Calculated properties

According to HSE06 ΔSCF on r2SCAN+rVV10 geometries, a surface Al atom (bonded to 5 O, and to O of the adsorbate; 1.9 Å below the adsorbate-free surface's top heavy atom) beside intact adsorbed MeSO3H on amorphous Al2O3 surface with OH at an areal density of 7.2 nm⁻² (at a coverage of 0.90/nm²) (remark: its lab check passed, but had no case like this; one small patch, and a learned potential made the glass; the surface is metastable, as it has a lower form; its calibration, in a metal, may not carry over; at best metastable, as a reacted form is lower) has a BE(Al 2p3/2) relative to E_vac of the surface prior to adsorption (single-line experimental calibration) of 80.09 eV.